| crystal | system | method | remark | result |
|---|---|---|---|---|
| amorphous In-Ga-O with In:Ga = 1:1 | In atom (bonded to 5 O; 2.69 Å from the defect) at interstitial H (charge -1; as a hydroxyl; nearest metals Ga at 2.4 Å, Ga at 2.5 Å, In at 2.7 Å, In at 2.7 Å and Ga at 2.7 Å) | r2SCAN | not checked against measurements; a learned potential made the glass; metals trap two of the electrons, and in HSE06 such forms are almost never as stable as charge +1; includes a lasting rearrangement of the glass; without the cell's charged background, about 0.2 eV higher per unit of positive charge; with the core hole its sign may differ | initial-state In 1s core-level binding energy shift relative to the In average in the defect-free film -0.32 eV; In 1s BE shift (initial state only, same atom, defective minus pristine) 0.01 eV |
| amorphous InGaZnO4 of low density (4.75 g/cm³) | In atom (neighbours O at 2.04, 2.07, 2.14, 2.16 and 2.23 Å; nearest metal Ga at 2.98 Å), defect-free, quenched sample 8 | r2SCAN | not checked against measurements; a learned potential made the glass | initial-state In 1s core-level binding energy shift relative to the In average in the defect-free film -0.14 eV |
| amorphous In-Ga-Zn oxide (In:Ga:Zn = 2:1:1) | In atom (bonded to 6 O; 3.39 Å from the defect) at interstitial H (charge -1; as a hydroxyl; nearest metals In at 2.7 Å, In at 2.8 Å, In at 2.9 Å, Ga at 2.9 Å and Ga at 2.9 Å) | r2SCAN | not checked against measurements; a learned potential made the glass; metals trap two of the electrons, and in HSE06 such forms are almost never as stable as charge +1; includes a lasting rearrangement of the glass; without the cell's charged background, about 0.2 eV higher per unit of positive charge; with the core hole its sign may differ | initial-state In 1s core-level binding energy shift relative to the In average in the defect-free film -0.44 eV; In 1s BE shift (initial state only, same atom, defective minus pristine) -0.07 eV |
| In$_{2}$O$_{3}$ in the amorphous phase | In atom (neighbours O at 2.12, 2.15, 2.17, 2.17, 2.18 and 2.20 Å; nearest metal In at 3.15 Å; 2.85 Å from the defect) at interstitial H (charge +1; as a hydroxyl; nearest metals In at 2.5 Å, In at 2.6 Å, In at 2.7 Å, In at 2.7 Å and In at 2.7 Å) | r2SCAN | not checked against measurements; a learned potential made the glass; without the cell's charged background, about 0.2 eV higher per unit of positive charge; with the core hole its sign may differ | initial-state In 1s core-level binding energy shift relative to the In average in the defect-free film -0.08 eV; In 1s BE shift (initial state only, same atom, defective minus pristine) 0.29 eV |
| amorphous In-Zn-O with In:Zn = 1:1 | In atom (bonded to 5 O; 3.76 Å from the defect) at interstitial H (charge +1; as a hydroxyl; nearest metals In at 2.6 Å, Zn at 2.6 Å, In at 2.7 Å, In at 2.9 Å and In at 3.0 Å) | r2SCAN | not checked against measurements; a learned potential made the glass; includes a lasting rearrangement of the glass; without the cell's charged background, about 0.2 eV higher per unit of positive charge; with the core hole its sign may differ | initial-state In 1s core-level binding energy shift relative to the In average in the defect-free film 0.36 eV; In 1s BE shift (initial state only, same atom, defective minus pristine) 0.02 eV |
| amorphous In-Ga-Zn-O (In:Ga:Zn = 4:2:3) | In atom (bonded to 6 O; 2.58 Å from the defect) at interstitial H (charge +1; as a hydroxyl; nearest metals Zn at 2.3 Å, In at 2.6 Å, In at 2.6 Å, Zn at 2.6 Å and In at 3.0 Å) | r2SCAN | not checked against measurements; a learned potential made the glass; the structure isn't a minimum in HSE06; includes a lasting rearrangement of the glass; without the cell's charged background, about 0.2 eV higher per unit of positive charge; with the core hole its sign may differ | initial-state In 1s core-level binding energy shift relative to the In average in the defect-free film 0.20 eV; In 1s BE shift (initial state only, same atom, defective minus pristine) 0.11 eV |
| amorphous In-Ga-Zn-O (In:Ga:Zn = 4:1:1) | In atom (bonded to 5 O and 1 H; to 5 O without the defect; 2.10 Å from the defect) at an O vacancy holding one H (charge +1; as H on metal; the missing O was bonded to 3 In and 1 Zn; nearest metals Zn at 1.9 Å, In at 2.1 Å, In at 2.2 Å, In at 2.4 Å and In at 3.6 Å) | r2SCAN | not checked against measurements; a learned potential made the glass; without the cell's charged background, about 0.2 eV higher per unit of positive charge; with the core hole its sign may differ | initial-state In 1s core-level binding energy shift relative to the In average in the defect-free film 0.54 eV; In 1s BE shift (initial state only, same atom, defective minus pristine) 0.34 eV |
| amorphous In-Ga-Zn oxide (In:Ga:Zn = 1:3:2) | In atom (neighbours O at 2.09, 2.17, 2.21 and 2.30 Å; H at 1.80 Å; nearest metal Zn at 3.01 Å; 1.8 Å from the defect) at interstitial H (charge -1; as H on metal; nearest metals In at 1.8 Å, Zn at 2.2 Å, Zn at 2.9 Å, Zn at 2.9 Å and Ga at 3.1 Å) | r2SCAN | not checked against measurements; a learned potential made the glass; usually not the lowest form at this charge; includes a lasting rearrangement of the glass; without the cell's charged background, about 0.2 eV higher per unit of positive charge; with the core hole its sign may differ | initial-state In 1s core-level binding energy shift relative to the In average in the defect-free film 0.46 eV; In 1s BE shift (initial state only, same atom, defective minus pristine) 0.16 eV |
| amorphous In-Zn-O with In:Zn = 5:1 | In atom (bonded to 5 O and 1 H; to 6 O without the defect; 2.28 Å from the defect) at an O vacancy holding two H (charge +2; as one H on metal and a hydroxyl; the missing O was bonded to 3 In; nearest metals In at 2.1 Å, In at 2.1 Å, In at 2.3 Å, In at 3.4 Å and In at 3.6 Å) | r2SCAN | not checked against measurements; a learned potential made the glass; includes a lasting rearrangement of the glass; without the cell's charged background, about 0.2 eV higher per unit of positive charge; with the core hole its sign may differ | initial-state In 1s core-level binding energy shift relative to the In average in the defect-free film 0.25 eV; In 1s BE shift (initial state only, same atom, defective minus pristine) 0.38 eV |
| amorphous In-Ga-Zn-O (In:Ga:Zn = 5:1:3) | In atom (bonded to 6 O; to 5 O without the defect; 3.45 Å from the defect) at interstitial H (charge -1; as H on metal; nearest metals In at 1.9 Å, In at 2.1 Å, Ga at 2.2 Å, Zn at 3.0 Å and Zn at 3.1 Å) | r2SCAN | not checked against measurements; a learned potential made the glass; usually not the lowest form at this charge; without the cell's charged background, about 0.2 eV higher per unit of positive charge; with the core hole its sign may differ | initial-state In 1s core-level binding energy shift relative to the In average in the defect-free film 0.39 eV; In 1s BE shift (initial state only, same atom, defective minus pristine) -0.11 eV |
| amorphous In-Ga-Zn oxide (In:Ga:Zn = 10:1:1) | In atom (bonded to 6 O; 3.73 Å from the defect) at interstitial H (charge +1; as a hydroxyl; nearest metals In at 2.6 Å, In at 2.6 Å, In at 3.0 Å, In at 3.1 Å and In at 3.2 Å) | r2SCAN | not checked against measurements; a learned potential made the glass; includes a lasting rearrangement of the glass; without the cell's charged background, about 0.2 eV higher per unit of positive charge; with the core hole its sign may differ | initial-state In 1s core-level binding energy shift relative to the In average in the defect-free film -0.16 eV; In 1s BE shift (initial state only, same atom, defective minus pristine) 0.07 eV |
| amorphous In-Zn-O with In:Zn = 2:1 | In atom (neighbours O at 2.05, 2.15, 2.17 and 2.24 Å; H at 1.92 Å; nearest metal In at 3.11 Å; 1.92 Å from the defect) at an O vacancy holding one H (charge -1; as H on metal; the missing O was bonded to 3 In; nearest metals In at 2.0 Å, In at 2.0 Å, In at 2.2 Å, In at 3.3 Å and In at 3.8 Å) | r2SCAN | not checked against measurements; a learned potential made the glass; the structure isn't a minimum in HSE06; it may ionize in a larger cell; metals trap two of the electrons, and in HSE06 such forms are almost never as stable as charge +1; includes a lasting rearrangement of the glass; without the cell's charged background, about 0.2 eV higher per unit of positive charge; with the core hole its sign may differ | initial-state In 1s core-level binding energy shift relative to the In average in the defect-free film 0.34 eV; In 1s BE shift (initial state only, same atom, defective minus pristine) 0.47 eV |
| amorphous In-Ga-Zn oxide (In:Ga:Zn = 2:1:3) | In atom (bonded to 6 O; to 5 O without the defect; 3.81 Å from the defect) at an O vacancy holding one H (charge -1; as H on metal; the missing O was bonded to 1 In, 2 Ga and 1 Zn; nearest metals Ga at 1.3 Å, In at 1.7 Å, Zn at 2.7 Å, Ga at 3.1 Å and Zn at 3.3 Å) | r2SCAN | not checked against measurements; a learned potential made the glass; metals trap two of the electrons, and in HSE06 such forms are almost never as stable as charge +1; without the cell's charged background, about 0.2 eV higher per unit of positive charge; with the core hole its sign may differ | initial-state In 1s core-level binding energy shift relative to the In average in the defect-free film 0.09 eV; In 1s BE shift (initial state only, same atom, defective minus pristine) -0.23 eV |
| amorphous In-Ga-Zn-O (In:Ga:Zn = 3:2:1) | In atom (with a share of the trapped electrons; neighbours O at 2.03, 2.22, 2.24 and 2.27 Å; nearest metal Ga at 2.69 Å; 1.77 Å from the defect) at an O vacancy (charge 0; the missing O was bonded to 3 In and 1 Ga; nearest metals Ga at 1.4 Å, In at 1.8 Å, In at 2.3 Å, In at 2.9 Å and Ga at 3.7 Å) | r2SCAN | not checked against measurements; a learned potential made the glass; the structure isn't a minimum in HSE06; with the core hole its sign may differ | initial-state In 1s core-level binding energy shift relative to the In average in the defect-free film 0.26 eV; In 1s BE shift (initial state only, same atom, defective minus pristine) 0.24 eV |
| amorphous In-Ga-Zn-O (In:Ga:Zn = 3:1:1) | In atom (with a share of the trapped electrons; neighbours O at 2.15 and 2.18 Å; nearest metal Zn at 2.85 Å; 1.23 Å from the defect) at an O vacancy (charge 0; the missing O was bonded to 1 In and 3 Zn; nearest metals In at 1.2 Å, Zn at 2.0 Å, Zn at 2.4 Å, Zn at 2.8 Å and Zn at 3.3 Å) | r2SCAN | not checked against measurements; a learned potential made the glass; with the core hole its sign may differ | initial-state In 1s core-level binding energy shift relative to the In average in the defect-free film 0.68 eV; In 1s BE shift (initial state only, same atom, defective minus pristine) 0.24 eV |
| amorphous In-Ga-Zn oxide (In:Ga:Zn = 2:2:1) | In atom (bonded to 5 O; to 6 O without the defect; 2.80 Å from the defect) at interstitial H (charge -1; as a hydroxyl; nearest metals In at 2.5 Å, In at 2.7 Å, Ga at 2.8 Å, In at 2.8 Å and In at 2.9 Å) | r2SCAN | not checked against measurements; a learned potential made the glass; metals trap two of the electrons, and in HSE06 such forms are almost never as stable as charge +1; without the cell's charged background, about 0.2 eV higher per unit of positive charge; with the core hole its sign may differ | initial-state In 1s core-level binding energy shift relative to the In average in the defect-free film 0.25 eV; In 1s BE shift (initial state only, same atom, defective minus pristine) -0.32 eV |
| amorphous In-Ga-Zn-O (In:Ga:Zn = 1:1:2) | In atom (bonded to 5 O; to 6 O without the defect; 2.52 Å from the defect) at interstitial H (charge +1; as a hydroxyl; nearest metals Zn at 2.3 Å, In at 2.5 Å, Zn at 2.6 Å, In at 2.7 Å and Zn at 3.2 Å) | r2SCAN | not checked against measurements; a learned potential made the glass; without the cell's charged background, about 0.2 eV higher per unit of positive charge; with the core hole its sign may differ | initial-state In 1s core-level binding energy shift relative to the In average in the defect-free film 0.28 eV; In 1s BE shift (initial state only, same atom, defective minus pristine) 0.44 eV |
| amorphous In-Ga-Zn-O (In:Ga:Zn = 3:1:2) | In atom (bonded to 5 O and 1 H; to 6 O without the defect; 1.87 Å from the defect) at an O vacancy holding one H (charge -1; as H on metal; the missing O was bonded to 2 In and 2 Zn; nearest metals In at 1.3 Å, In at 1.7 Å, In at 2.8 Å, Zn at 3.8 Å and Ga at 3.8 Å) | r2SCAN | not checked against measurements; a learned potential made the glass; metals trap two of the electrons, and in HSE06 such forms are almost never as stable as charge +1; without the cell's charged background, about 0.2 eV higher per unit of positive charge; with the core hole its sign may differ | initial-state In 1s core-level binding energy shift relative to the In average in the defect-free film 0.21 eV; In 1s BE shift (initial state only, same atom, defective minus pristine) 0.32 eV |
| amorphous In-Ga-O with In:Ga = 3:1 | In atom (bonded to 5 O; to 6 O without the defect; 3.50 Å from the defect) at interstitial H (charge -1; as H on metal; nearest metals In at 1.8 Å, In at 2.0 Å, Ga at 2.4 Å, In at 2.9 Å and In at 3.5 Å) | r2SCAN | not checked against measurements; a learned potential made the glass; usually not the lowest form at this charge; includes a lasting rearrangement of the glass; without the cell's charged background, about 0.2 eV higher per unit of positive charge; with the core hole its sign may differ | initial-state In 1s core-level binding energy shift relative to the In average in the defect-free film -0.36 eV; In 1s BE shift (initial state only, same atom, defective minus pristine) -0.05 eV |
| amorphous In-Ga-O with In:Ga = 2:1 | In atom (bonded to 5 O; to 6 O without the defect; 2.46 Å from the defect) at an O vacancy (charge +2; the missing O was bonded to 2 In and 1 Ga; nearest metals Ga at 1.8 Å, In at 2.5 Å, In at 2.6 Å, In at 2.9 Å and In at 3.4 Å) | r2SCAN | not checked against measurements; a learned potential made the glass; includes a lasting rearrangement of the glass; without the cell's charged background, about 0.2 eV higher per unit of positive charge; with the core hole its sign may differ | initial-state In 1s core-level binding energy shift relative to the In average in the defect-free film 0.25 eV; In 1s BE shift (initial state only, same atom, defective minus pristine) 0.51 eV |
| amorphous In-Ga-Zn-O (In:Ga:Zn = 5:1:6) | In atom (bonded to 6 O; 2.59 Å from the defect) at an O vacancy holding two H (charge +2; as one H on metal and a hydroxyl; the missing O was bonded to 2 In and 1 Ga; nearest metals Ga at 1.7 Å, In at 2.1 Å, Zn at 3.2 Å, In at 3.3 Å and Zn at 3.4 Å) | r2SCAN | not checked against measurements; a learned potential made the glass; without the cell's charged background, about 0.2 eV higher per unit of positive charge; with the core hole its sign may differ | initial-state In 1s core-level binding energy shift relative to the In average in the defect-free film -0.02 eV; In 1s BE shift (initial state only, same atom, defective minus pristine) 0.20 eV |
| amorphous In-Ga-Zn-O (In:Ga:Zn = 2:1:2) | In atom (bonded to 6 O; 3.78 Å from the defect) at interstitial H (charge -1; as H on metal; nearest metals Zn at 1.6 Å, In at 2.0 Å, Zn at 2.8 Å, Zn at 3.5 Å and Zn at 3.6 Å) | r2SCAN | not checked against measurements; a learned potential made the glass; usually not the lowest form at this charge; without the cell's charged background, about 0.2 eV higher per unit of positive charge; with the core hole its sign may differ | initial-state In 1s core-level binding energy shift relative to the In average in the defect-free film 0.10 eV; In 1s BE shift (initial state only, same atom, defective minus pristine) 0.03 eV |